First-principles data

With PBE0-D3(BJ)/SMD//B3LYP-D4, we obtain for the aqueous cleavage of the Si-Si bond of SiF-Si at a corner of a ten-atom cage cut from silicon and capped with H, as on a (111) face (a cluster model of silicon) by water (in pure water, 3 extra waters treated explicitly, associative pathway other than the most favorable one found) (remark: this method missed its lab check; rough, as a constrained structure stands in for a saddle) a Gibbs free energy barrier at 25 °C (largest rise from the reactants or any preceding minimum) of 114.6 kJ/mol. With ωB97M-V/C-PCM//B3LYP-D4, we obtain for the attack of aqueous HF on native silicon oxide (modeled by the Si(OSiH3)(SiH3)2-H cluster) with rupture of the Si–H bond (with 3 extra explicit water molecules and 1 M etchant, via an associative route) (remark: this method missed its lab check) a Gibbs free energy barrier at 25 °C (largest rise from the reactants or any preceding minimum) of 81.7 kJ/mol and a log10(k_Eyring/s⁻¹) per bond at 25 °C with 1 mol/L etchant of -1.5. With PBE0-D3(BJ)/SMD//B3LYP-D4, we obtain for the aqueous cleavage of the Si-H bond of Si(SiH3)(PH2)(OH)-H (a cluster model of silicon with phosphorus) by HF (3 extra explicit H2O, [etchant] = 1 M, associative alternative to the lowest pathway found) (remark: this method missed its lab check; a structure keeps a stray imaginary mode) a Gibbs free energy barrier at 25 °C (largest rise from the reactants or any preceding minimum) of 65.0 kJ/mol. Calculations on the aqueous-phase hydrolysis of the In-P linkage by water in the In(OH)2(H2O)-PH2 cluster representing InP (no further explicit waters, etchant at 1 mol/L, hydrolysis) with PBE0-D3(BJ)/SMD//B3LYP-D4 (remark: this method missed its lab check; a lower path may exist; the metal has fewer neighbors than in many solids, so may react far more easily than its film; the metal may hold too few waters; ωB97M-V's barriers on metals are below measured ones) yield a Gibbs free energy barrier at 25 °C (largest rise from the reactants or any preceding minimum) of 125.7 kJ/mol and a common logarithm of the transition-state theory (TST) rate per bond per second in pure water at 25 °C of -9.2. Calculations on the aqueous cleavage of the Si-O bond of SiH(OH)2-OSiH3 (a cluster model of hydrogen silsesquioxane) by HF2⁻ (3 further explicit waters, etchant at 1 mol/L, associative path) with ωB97M-V/SMD//B3LYP-D4 (remark: this method missed its lab check) yield a Gibbs free energy barrier at 25 °C (largest rise from the reactants or any preceding minimum) of 36.3 kJ/mol, a log10(k_Eyring/s⁻¹) per bond at 25 °C with 1 mol/L etchant of 6.4 and a decimal logarithm of the second-order Eyring rate coefficient per bond in dm³ mol⁻¹ s⁻¹ at 25 °C and infinite dilution of 6.4. Calculations on the aqueous cleavage of the Si-Si bond of Si(SiH3)(OH)F-SiH3 (a cluster model of silicon) by F⁻ (3 further explicit waters, etchant at 1 mol/L, an alternative to the lowest path found, associative path) with ωB97M-V/C-PCM//B3LYP-D4 (remark: this method missed its lab check) yield a Gibbs free energy barrier at 25 °C (largest rise from the reactants or any preceding minimum) of 40.5 kJ/mol. With r2SCAN-D4/SMD//B3LYP-D4, we obtain for the aqueous cleavage of the Si-O bond of SiF3-OB(OH)2 (a cluster model of borosilicate glass) by HF2⁻ (3 further explicit waters, etchant at 1 mol/L, associative path) (remark: this method missed its lab check) a Gibbs free energy barrier at 25 °C (largest rise from the reactants or any preceding minimum) of 22.3 kJ/mol and a log10(k_Eyring/s⁻¹) per bond at 25 °C with 1 mol/L etchant of 8.9. Calculations on the aqueous cleavage of the Si-H bond of Si(NH2)3-H (a cluster model of hydrogen-rich nitride or polysilazane) by OH⁻ (with 3 extra explicit water molecules and 1 M etchant, via an associative route) with LC-ωPBE-D3(BJ)/SMD//B3LYP-D4 (remark: this method missed its lab check) yield a Gibbs free energy barrier at 25 °C (largest rise from the reactants or any preceding minimum) of 67.7 kJ/mol and a log10(k_Eyring/s⁻¹) per bond at 25 °C with 1 mol/L etchant of 0.9. Calculations on Si–Si bond cleavage in the SiGe cluster model SiH(GeH3)(SiH3)-SiH3 by HF2⁻ in aqueous solution (3 extra explicit H2O, [etchant] = 1 M, direct, adduct-free alternative to the lowest pathway found) with LC-ωPBE-D3(BJ)/SMD//B3LYP-D4 (remark: this method missed its lab check) yield a Gibbs free energy barrier at 25 °C (largest rise from the reactants or any preceding minimum) of 147.6 kJ/mol. With ωB97M-V/C-PCM//B3LYP-D4, we obtain for Si–O bond scission in SiF3-OSi(OH)F2, a molecular model of SiO2, via acidic hydrolysis with H3O⁺ in water (with 3 extra explicit water molecules and 1 M etchant, via an associative route) (remark: this method missed its lab check; probably too high, as the hydronium must stay beside the bond) a Gibbs free energy barrier at 25 °C (largest rise from the reactants or any preceding minimum) of 99.6 kJ/mol and a log10(k_Eyring/s⁻¹) per bond at 25 °C with 1 mol/L etchant of -4.6. With PBE0-D3(BJ)/SMD//B3LYP-D4, we obtain for the aqueous cleavage of the Ge-H bond of Ge(GeH3)2F-H (a cluster model of germanium) by HF2⁻ (3 further explicit waters, etchant at 1 mol/L, associative path) (remark: this method missed its lab check; ωB97M-V's barriers for Ge and SiGe are far above those from measured etch rates) a Gibbs free energy barrier at 25 °C (largest rise from the reactants or any preceding minimum) of 117.8 kJ/mol and a log10(k_Eyring/s⁻¹) per bond at 25 °C with 1 mol/L etchant of -7.8. With PBE0-D3(BJ)/SMD//B3LYP-D4, we obtain for Si–Si bond breaking by HF attack on Si(SiH3)(OH)2-SiH3 in water (cluster model for Si) (with 3 extra explicit water molecules and 1 M etchant, via an associative route) (remark: this method missed its lab check) a Gibbs free energy barrier at 25 °C (largest rise from the reactants or any preceding minimum) of 73.2 kJ/mol and a log10(k_Eyring/s⁻¹) per bond at 25 °C with 1 mol/L etchant of 0.0. With PBE0-D3(BJ)/SMD//B3LYP-D4, we obtain for Ge–Ge oxidation by HOCl(aq) in the Ge(GeH3)(OH)2-GeH3 cluster model of Ge (with 3 extra water molecules treated explicitly, 1 mol L⁻¹ etchant, oxidation via a multistep mechanism) (remark: this method missed its lab check; B3LYP-D4 and ωB97M-V disagree, so the saddle may be misplaced; ωB97M-V's barriers for Ge and SiGe are far above those from measured etch rates) a Gibbs free energy barrier at 25 °C (largest rise from the reactants or any preceding minimum) of 82.1 kJ/mol and a log10(k_Eyring/s⁻¹) per bond at 25 °C with 1 mol/L etchant of -1.6. Calculations on Si-O bond cleavage in Si(OH)3-OH by HF2⁻ in aqueous solution (with 3 extra explicit water molecules and 1 M etchant, via an associative route) with ωB97M-V/C-PCM//B3LYP-D4 (remark: this method missed its lab check) yield a Gibbs free energy barrier at 25 °C (largest rise from the reactants or any preceding minimum) of 52.0 kJ/mol and a log10(k_Eyring/s⁻¹) per bond at 25 °C with 1 mol/L etchant of 3.7. Calculations on the aqueous Si-N bond-breaking etch reaction between two HF molecules and the Si(NHSiH3)2F-NHSiH3 cluster model of SiN_x (explicit solvation by 3 extra waters, 1 molar etchant in preassociated form, associative channel, distinct from the lowest channel identified) with ωB97M-V/SMD//B3LYP-D4 (remark: this method missed its lab check; ωB97M-V's Si-N barriers are far below those from measured etch rates) yield a Gibbs free energy barrier at 25 °C (largest rise from the reactants or any preceding minimum) of 47.5 kJ/mol. With r2SCAN-D4/SMD//B3LYP-D4, we obtain for the aqueous oxidation of the Si-Si bond of SiH2(OH)-SiH2BH3⁻ (a cluster model of boron-doped silicon) by peracetic acid (3 further explicit waters, etchant at 1 mol/L, multistep oxidation) (remark: this method missed its lab check) a Gibbs free energy barrier at 25 °C (largest rise from the reactants or any preceding minimum) of 82.6 kJ/mol and a log10(k_Eyring/s⁻¹) per bond at 25 °C with 1 mol/L etchant of -1.7. Calculations on the aqueous cleavage of the Si-Si bond of SiH2(OH)-SiH2CH3 (a cluster model of carbon-doped silicon) by OH⁻ (with 3 extra explicit water molecules and 1 M etchant, via an associative route) with ωB97M-V/SMD//B3LYP-D4 (remark: this method missed its lab check) yield a Gibbs free energy barrier at 25 °C (largest rise from the reactants or any preceding minimum) of 54.9 kJ/mol, a log10(k_Eyring/s⁻¹) per bond at 25 °C with 1 mol/L etchant of 3.2 and a decimal logarithm of the second-order Eyring rate coefficient per bond in dm³ mol⁻¹ s⁻¹ at 25 °C and infinite dilution of 4.9. With LC-ωPBE-D3(BJ)/SMD//B3LYP-D4, we obtain for attack by HF2⁻(aq) on the SiON model cluster SiF3-OSi(NH2)3 with rupture of the Si–O bond (with 3 extra explicit water molecules and 1 M etchant, via an associative route) (remark: this method missed its lab check) a Gibbs free energy barrier at 25 °C (largest rise from the reactants or any preceding minimum) of 63.4 kJ/mol and a log10(k_Eyring/s⁻¹) per bond at 25 °C with 1 mol/L etchant of 1.7. With PBE0-D3(BJ)/SMD//B3LYP-D4, we obtain for the aqueous cleavage of the Hf-N bond of Hf(NH2)3-NHHf(NH2)3 (a cluster model of a nitrogen-rich nitride of Hf) by F⁻ (+3 explicit H₂O, c(etchant) = 1 mol/L, metal first coordinates the entering group, alternative to the most favorable path found) (remark: this method missed its lab check; the metal has fewer neighbors than in many solids, so may react far more easily than its film; the metal may hold too few waters; ωB97M-V's barriers on metals are below measured ones; forms with a further bridge, which can be much lower, were left out) a Gibbs free energy barrier at 25 °C (largest rise from the reactants or any preceding minimum) of 32.7 kJ/mol. Calculations on the aqueous cleavage of the Si-O bond of Si(OH)3-OHf(OH)3 (a cluster model of a silicate of Hf) by HF with H3O⁺ (3 further explicit waters, etchant at 1 mol/L, its parts already together, associative path) with ωB97M-V/C-PCM//B3LYP-D4 (remark: this method missed its lab check; the metal has fewer neighbors than in many solids, so may react far more easily than its film; the metal may hold too few waters; forms with a further bridge, which can be much lower, were left out) yield a Gibbs free energy barrier at 25 °C (largest rise from the reactants or any preceding minimum) of 53.5 kJ/mol and a log10 of the Eyring rate constant per bond (s⁻¹) at 25 °C and 1 M preassociated etchant of 3.4. With ωB97M-V/SMD//B3LYP-D4, we obtain for the aqueous cleavage of the Ge-Si bond of GeH2(SiH3)-SiH3 (a cluster model of SiGe) by HF (3 further explicit waters, etchant at 1 mol/L, direct path with no adduct) (remark: this method missed its lab check; ωB97M-V's barriers for Ge and SiGe are far above those from measured etch rates) a Gibbs free energy barrier at 25 °C (largest rise from the reactants or any preceding minimum) of 173.9 kJ/mol, a log10(k_Eyring/s⁻¹) per bond at 25 °C with 1 mol/L etchant of -17.7 and a decimal logarithm of the second-order Eyring rate coefficient per bond in dm³ mol⁻¹ s⁻¹ at 25 °C and infinite dilution of -17.7. With DLPNO-CCSD(T)/CBS//B3LYP-D4 plus ωB97M-V/SMD solvation, we obtain for the aqueous cleavage of the Si-Si bond of SiH2(OH)-SiH2PH2 (a cluster model of phosphorus-doped silicon) by HF (with 3 extra explicit water molecules and 1 M etchant, via an associative route) (remark: this method missed its lab check) a Gibbs free energy barrier at 25 °C (largest rise from the reactants or any preceding minimum) of 90.8 kJ/mol and a log10(k_Eyring/s⁻¹) per bond at 25 °C with 1 mol/L etchant of -3.1. Calculations on the aqueous cleavage of the Si-H bond of Si(OH)-H on an edge of a ten-atom cage cut from silicon and capped with H, as on a (100) face (a cluster model of silicon) by HF2⁻ (3 further explicit waters, etchant at 1 mol/L, associative path) with PBE0-D3(BJ)/SMD//B3LYP-D4 (remark: this method missed its lab check) yield a Gibbs free energy barrier at 25 °C (largest rise from the reactants or any preceding minimum) of 74.4 kJ/mol and a log10(k_Eyring/s⁻¹) per bond at 25 °C with 1 mol/L etchant of -0.2. With r2SCAN-D4/SMD//B3LYP-D4, we obtain for Si–Si bond cleavage in the silicon cluster model SiH(SiH3)2-SiH3 by HF and H3O⁺ in aqueous solution (3 extra explicit H2O, preassociated etchant at 1 mol/L, alternative to the lowest path found, direct route, no adduct) (remark: this method missed its lab check) a Gibbs free energy barrier at 25 °C (largest rise from the reactants or any preceding minimum) of 151.9 kJ/mol. Calculations on the attack of HBr on Sn(CH3)(OH)2-OSn(OH)2CH3 (a cluster representing a tin-oxo resist) that breaks the Sn–O bond in water (3 more waters included explicitly, 1 mol dm⁻³ etchant with its components already associated, metal first takes up the new ligand) with LC-ωPBE-D3(BJ)/SMD//B3LYP-D4 (remark: this method missed its lab check; rough, as its top isn't a saddle; the metal has fewer neighbors than in many solids, so may react far more easily than its film; the metal may hold too few waters; ωB97M-V's barriers on metals are below measured ones; forms with a further bridge, which can be much lower, were left out) yield a Gibbs free energy barrier at 25 °C (largest rise from the reactants or any preceding minimum) of 45.1 kJ/mol and a log10 of the Eyring rate constant per bond (s⁻¹) at 25 °C and 1 M preassociated etchant of 4.9. With LC-ωPBE-D3(BJ)/SMD//B3LYP-D4, we obtain for Zr–O bond cleavage in ZrF3-OZr(OH)3 (a cluster model of ZrO2) by F⁻ in aqueous solution (explicit solvation by 3 further H2O, 1 mol dm⁻³ etchant, mechanism in which the metal first coordinates the new ligand) (remark: this method missed its lab check; the metal has fewer neighbors than in many solids, so may react far more easily than its film; the metal may hold too few waters; ωB97M-V's barriers on metals are below measured ones; forms with a further bridge, which can be much lower, were left out) a Gibbs free energy barrier at 25 °C (largest rise from the reactants or any preceding minimum) of 69.9 kJ/mol and a log10(k_Eyring/s⁻¹) per bond at 25 °C with 1 mol/L etchant of 0.5. Calculations on the aqueous cleavage of the Si-O bond of Si(OCH2CH3)3-OCH2CH3 by water (3 further explicit waters, in pure water, an alternative to the lowest path found, direct path with no adduct) with r2SCAN-D4/SMD//B3LYP-D4 (remark: this method missed its lab check) yield a Gibbs free energy barrier at 25 °C (largest rise from the reactants or any preceding minimum) of 86.6 kJ/mol. Calculations on attack by OH⁻(aq) on the SiON model cluster Si(NHSiH3)(OSiH3)(OH)-OSiH3 with rupture of the Si–O bond (with 3 extra explicit water molecules and 1 M etchant, via an associative route) with r2SCAN-D4/SMD//B3LYP-D4 (remark: this method missed its lab check) yield a Gibbs free energy barrier at 25 °C (largest rise from the reactants or any preceding minimum) of 46.2 kJ/mol and a log10(k_Eyring/s⁻¹) per bond at 25 °C with 1 mol/L etchant of 4.7. With ωB97M-V/SMD//B3LYP-D4, we obtain for the aqueous cleavage of the Si-N bond of Si(NHSiH3)2F-NHSiH3 (a cluster model of silicon nitride) by H3PO4 (3 further explicit waters, etchant at 1 mol/L, associative path) (remark: this method missed its lab check; ωB97M-V's Si-N barriers are far below those from measured etch rates) a Gibbs free energy barrier at 25 °C (largest rise from the reactants or any preceding minimum) of 41.8 kJ/mol, a log10(k_Eyring/s⁻¹) per bond at 25 °C with 1 mol/L etchant of 5.5 and a decimal logarithm of the second-order Eyring rate coefficient per bond in dm³ mol⁻¹ s⁻¹ at 25 °C and infinite dilution of 5.5. Calculations on the Ge–Si bond-breaking step for Ge(OSiH3)(SiH3)2-SiH3 + OH⁻ in aqueous solution (cluster model of the SiGe underlying the native oxide) (with 3 extra explicit water molecules and 1 M etchant, via an associative route) with r2SCAN-D4/SMD//B3LYP-D4 (remark: this method missed its lab check; rough, as its top isn't a saddle; ωB97M-V's barriers for Ge and SiGe are far above those from measured etch rates) yield a Gibbs free energy barrier at 25 °C (largest rise from the reactants or any preceding minimum) of 107.6 kJ/mol and a log10(k_Eyring/s⁻¹) per bond at 25 °C with 1 mol/L etchant of -6.1. With DLPNO-CCSD(T)/CBS//B3LYP-D4 plus ωB97M-V/SMD solvation, we obtain for the oxidation of the Si–H bond in the silicon cluster model SiH2(SiH3)–H by aqueous H2O2 (extra explicit H2O: 3, etchant: 1 mol/L, mechanism: one-step oxidation) (remark: this method missed its lab check) a Gibbs free energy barrier at 25 °C (largest rise from the reactants or any preceding minimum) of 148.1 kJ/mol and a log10(k_Eyring/s⁻¹) per bond at 25 °C with 1 mol/L etchant of -13.2. Calculations on the cleavage of the Si–O bond by H2O2 (O–O bond retained) in water for the Si(OSiH3)2(OH)-OSiH3 cluster model of SiO2 (with 3 extra explicit water molecules and 1 M etchant, via an associative route) with ωB97M-V/C-PCM//B3LYP-D4 (remark: this method missed its lab check) yield a Gibbs free energy barrier at 25 °C (largest rise from the reactants or any preceding minimum) of 87.2 kJ/mol and a log10(k_Eyring/s⁻¹) per bond at 25 °C with 1 mol/L etchant of -2.5.